Crystal; System; Method; Remark; Result
reaction Ru(acac)2(CO)* → Ru(acac)(CO)* + acac* on Ru(0001); acac: acetylacetonate; r2SCAN+rVV10//rev-vdW-DF2; the same calculation in rev-vdW-DF2 missed its lab check; reaction barrier measured from the adsorbed reactant 0.55 eV
H-transfer step from adsorbed AlHCl2 to the Ir(111) surface, AlHCl2* → AlCl2* + H*; -; r2SCAN+rVV10//rev-vdW-DF2; "the same calculation in rev-vdW-DF2 missed its lab check; a bond is so stretched that an adsorbate may be little more than its pieces"; reaction barrier measured from the adsorbed reactant 0.21 eV
dissociation of SiH4* into SiH3* and H* on the Si-terminated (112) surface of tetragonal MoSi2 precovered with 16.9 Si/nm²; periodic surface cell of 1.24 square nanometres; optB88-vdW//rev-vdW-DF2; "the same calculation in rev-vdW-DF2 missed its lab check on clean surfaces' barriers; the surface itself rearranges; the layer rearranges into a lower form than its reference; the layer has a lower arrangement that the search missed; counts from the reactant's rearranged layer"; "reaction barrier measured from the adsorbed reactant 0.39 eV; reverse activation energy relative to the separately adsorbed products 1.70 eV"
*AlCl2I → *AlCl2 + *I on Al3Ti(110) (Al-terminated); -; rev-vdW-DF2; this method missed its lab check; "reaction barrier measured from the adsorbed reactant 0.08 eV; saddle-point energy with respect to the gaseous reactant -2.12 eV"
N2H4* dissociation to 2 NH2* on the Rh(111) surface covered with 7.9 NH per nm²; periodic surface cell of 1.01 square nanometres; r2SCAN+rVV10//rev-vdW-DF2; "the same calculation in rev-vdW-DF2 missed its lab check on clean surfaces' barriers; the layer rearranges into a higher form than its reference, and a lower one may exist; the barrier may be too high, as the path starts above the reactants' lowest state; the slab's lower magnetic state isn't used"; "reaction barrier measured from the adsorbed reactant 0.84 eV; reverse activation energy relative to the separately adsorbed products 1.30 eV"
dissociation of SiBr* into Br* and Si* on Si-terminated C54 TiSi2(111); -; RPBE//rev-vdW-DF2; -; reaction barrier measured from the adsorbed reactant 0.33 eV
elementary step *Al(Me-amd)Cl2 → *Al(Me-amd)Cl + *Cl on IrAl(110) (Al/Ir-terminated); Me-amd: N,N'-dimethylacetamidinate; RPBE//rev-vdW-DF2; -; "reaction barrier measured from the adsorbed reactant 0.36 eV; saddle-point energy with respect to the gaseous reactant 0.15 eV"
CCCC* → CCC* + C* on Ru/Si-terminated RuSi(110) (CsCl structure); -; RPBE//rev-vdW-DF2; the surface itself rearranges; reaction barrier measured from the adsorbed reactant 1.69 eV
MoI* dissociation to Mo* and I* on the Mo(110) surface; -; rev-vdW-DF2; this method missed its lab check; reaction barrier measured from the adsorbed reactant 0.15 eV
the reaction CH3CH* → CH2CH* + H* on Al/Sc-terminated Al3Sc(111); -; r2SCAN+rVV10//rev-vdW-DF2; the same calculation in rev-vdW-DF2 missed its lab check; reaction barrier measured from the adsorbed reactant 1.16 eV
the reaction CH2* → CH* + H* on Si-terminated CoSi2(111) precovered with 16.1 Si per nm²; 1.12 nm² cell; rev-vdW-DF2; this method missed its lab check on clean surfaces' barriers; "reaction barrier measured from the adsorbed reactant 1.70 eV; reverse activation energy relative to the separately adsorbed products 1.12 eV; TS energy shift, covered minus clean surface, gas-referenced 0.65 eV"
Ta(CH3)2NCl2* → Ta(CH3)NCl2* + CH3* on the N-terminated ε-TaN(10-11) surface; -; RPBE//rev-vdW-DF2; -; reaction barrier measured from the adsorbed reactant 0.34 eV
Cl-transfer step from adsorbed SiCl(CH3)2 to the Cu(111) surface, SiCl(CH3)2* → Si(CH3)2* + Cl*; -; rev-vdW-DF2; this method missed its lab check; reaction barrier measured from the adsorbed reactant 0.28 eV
CH2C_ad → CHC_ad + H_ad on δ-Ni2Si (100) (Ni-terminated, axes b < a < c); -; RPBE//rev-vdW-DF2; -; reaction barrier measured from the adsorbed reactant 1.16 eV
reaction SiF3I(a) → SiF2I(a) + F(a) on IrSi(011), Si termination, b < a < c axis convention; -; r2SCAN+rVV10//rev-vdW-DF2; "the same calculation in rev-vdW-DF2 missed its lab check; the path may rise further; only an estimate, as no saddle converged; further bonds break past the saddle"; "reaction barrier measured from the adsorbed reactant 0.43 eV; saddle-point energy with respect to the gaseous reactant -0.08 eV"
H-transfer step from adsorbed CH3N(C)CHCN(CH)CH3 to the Co(0001) surface, CH3N(C)CHCN(CH)CH3* → CH3N(C)CHCN(C)CH3* + H*; -; rev-vdW-DF2; this method missed its lab check; reaction barrier measured from the adsorbed reactant 0.26 eV